Calculated properties

- cleavage of adsorbed SiCl4 into adsorbed SiCl3 and one Cl adatom on the Si-terminated (021) face of TiSi2 in the C49 structure (lattice constants ordered a < c < b): harmonic transition-state theory on RPBE//rev-vdW-DF2 (remark: DFT didn't follow the whole path; the reactant is unbound in this method, so this means little) log10 of the forward rate constant in s⁻¹ (200 °C) 1.8, log10 of the forward rate constant in s⁻¹ (300 °C) 3.6, log10 of the forward rate constant in s⁻¹ (400 °C) 4.9
- β-Si3N4 (0001) facet functionalized with NH2 at 6.0/nm² and NH at 6.0/nm², Hf atom (in H6HfN3; bonded to 3 N, and to 3 N of the surface) of the adsorbed product of the step N-HfCl(NH2)2* + NH3 → N-Hf(NH2)3* + HCl (earlier: HfCl4 binds at N-H and loses Cl as HCl, then NH3 replaces the grafted group's Cl with NH2, releasing HCl (twice)), coverage 0.67 per nm²: PBEsol ΔSCF on r2SCAN+rVV10 geometries (remark: its lab check passed, but had no case like this; its calibration, in a metal, may not carry over; the product may have lower forms; less sure for a transition metal in a compound) core-level Hf 4f7/2 binding energy (from the vacuum level of the adsorbate-free surface, calibrated to one measured line) 18.86 eV
- the aqueous equilibrium [Cu(H2O)4]⁺ + C7H5O2⁻ ⇌ [Cu(C7H5O2)(H2O)] + 3 H2O, ligand, in any protonation state: benzoate: PBE0-D3(BJ)/SMD//B3LYP-D4 with 12 explicit outer waters (remark: the same calculation in ωB97M-V/SMD missed its lab check; the method's mean absolute error on like measurements is 2.2 log units) log10 of the binding constant at 25 °C 2.5
- CH3OH adsorbed on Rh(111) precovered with 6.0 Cl per nm², 1.01 nm² cell: rev-vdW-DF2 shortest bond from adsorbate O to surface Rh 2.22 Å, longest C-H bond length within the adsorbate 1.10 Å, C-O bond length within the adsorbate 1.45 Å, O-H bond length within the adsorbate 0.98 Å
- amorphous HfO2 with 6.7 OH per nm², reaction Hf(NMe2)4 → HfC8H24N4(H)* (in which the surface's O-H bond parts, with what it took from the surface in brackets; Hf(NMe2)4 = tetrakis(dimethylamido)hafnium) at a full inhibitor layer of acetylacetone (enol) (bound by Hacac + OH* → C5H7O2* + H2O; 3.3 per nm²), less one molecule per cell,, 1.19 nm² cell: optB88-vdW//r2SCAN+rVV10 (remark: not checked against measurements; from a constrained structure, not a true saddle; one patch of a glass that a learned potential made; the top may be a constrained point on the way into the layer) transition-state energy (relative to the separated reactants) -0.55 eV, shift of the transition-state energy by the inhibitor (inhibited less uninhibited surface, each at its best site) 1.72 eV
- AlN in the flat-layer P6_3/mmc-type hexagonal structure (planarity imposed), with Ca on 16.7% and V on 8.33% of cation sites, stress-free, one quasi-random Al36Ca8V4N48 cell: r2SCAN (remark: not checked against measurements) lattice constant a 3.412 Å, lattice constant c 4.295 Å
- the gas-phase dissociation PCl2(SH) → PCl2 + SH: B2GP-PLYP-D3(BJ)//ωB97X-D3(BJ) (remark: not checked against measurements) bond dissociation energy at 0 K 2.56 eV
- electron-induced heterolytic cleavage MnI(CO)3 → Mn(CO)3⁺ + I⁻ in the gas phase: r2SCAN-D4//ωB97X-D3(BJ) (remark: not checked against measurements; a ground state's spin is unsure) thermochemical threshold energy at 0 K 7.39 eV
- amorphous In-Ga-Zn oxide (In:Ga:Zn = 2:1:3), Zn atom (bonded to 5 O; 3.02 Å from the defect) at an O vacancy holding one H (charge +1; as H on metal; the missing O was bonded to 1 In and 2 Zn; nearest metals Zn at 2.0 Å, Zn at 2.2 Å, In at 2.5 Å, Zn at 3.0 Å and In at 3.1 Å): LAK on r2SCAN geometries (remark: such values missed their lab check; a learned potential made the glass) quadrupole coupling C_Q of ⁶⁷Zn -21.1 MHz
- gas-phase reaction Al(N(CH3)2)2(EtCp) → Al(cyclo[C(CH2CH2)CHCHCHCH])(N(CH3)2) + HN(CH3)2: rev-vdW-DF2//PBE0-D3(BJ) (remark: the same calculation in ωB97M-V missed its lab check on main-group barriers; a bond opens before this saddle, over an unknown barrier) activation enthalpy at 298 K (one step) 132.9 kJ/mol
- a-InGaZnO4 at a low density of 5.53 g/cm³, O atom (bonded to 1 In, 1 Ga and 1 Zn; 2.75 Å from the defect) at an O vacancy (charge +2; the missing O was bonded to 2 In and 1 Zn; nearest metals In at 2.2 Å, In at 2.4 Å, Zn at 2.6 Å, Zn at 3.7 Å and Zn at 3.7 Å): r2SCAN (remark: such values missed their lab check; a learned potential made the glass) quadrupole coupling C_Q of ¹⁷O 5.51 MHz, field-gradient asymmetry η 0.57
- the aqueous cleavage of the Si-O bond of SiH2(SiH3)-OH (a cluster model of silicon) by HF2⁻, 3 further explicit waters, etchant at 1 mol/L, associative path: DLPNO-CCSD(T)/CBS//B3LYP-D4 plus ωB97M-V/SMD solvation (remark: this method missed its lab check) Gibbs energy barrier at 25 °C (largest rise from the reactants or any minimum reached first) 62.0 kJ/mol, log10 of the Eyring rate per bond in s⁻¹ (25 °C, 1 mol/L of etchant) 1.9
- monoclinic (P21/c) HfO2 with Sn on 12.5% of the cation sites, stress-free, one quasi-random Hf28Sn4O64 cell: r2SCAN (remark: not checked against measurements) theoretical band gap (counting any defect levels) 4.16 eV
- Cu2O(100) (native Cu oxide model, 5.6 bridging OH/nm²) vs. a-SiO2 (4.1 OH/nm²), initial uptake of tricarbonyl(trimethylenemethane)ruthenium after the inhibitor acetylacetone (enol) (100 Pa; a full layer wherever it stays), precursor at 10 Pa: transition-state theory on optB88-vdW//r2SCAN+rVV10 (no better than guessing on published processes) (remark: r2SCAN+rVV10 missed its lab check on sticking probabilities; first steps on ideal surfaces, not a film's selectivity; one patch of a glass that a learned potential made; the limits are for a further step that takes 1 s or no time; the reference surface relaxed to a lower form; the slab has a lower form; this approach missed its lab check on selectivity; uptake on oxidised Cu is rough) lower limit of log10 of the uptake rate on oxidised Cu over that on SiO2 (250 °C) -16.7, lower limit of log10 of the uptake rate on oxidised Cu over that on SiO2 (350 °C) -13.9, upper limit of log10 of the uptake rate on oxidised Cu over that on SiO2 (250 °C) -14.4, upper limit of log10 of the uptake rate on oxidised Cu over that on SiO2 (350 °C) -10.0
- reaction CH3CH(CH)CH3(a) → CH3CH(C)CH3(a) + H(a) on Al-terminated γ-TiAl(110): RPBE//rev-vdW-DF2 (remark: not checked against measurements) reaction energy (each species adsorbed separately) -0.31 eV
- the gas-phase ion-pair formation e⁻ + ZnCl(hmds) → ZnCl⁻ + hmds⁺ (rearranged) + e⁻, hmds: bis(trimethylsilyl)amido: ωB97M-V//ωB97X-D3(BJ) (remark: not checked against measurements) thermochemical threshold energy at 0 K 7.35 eV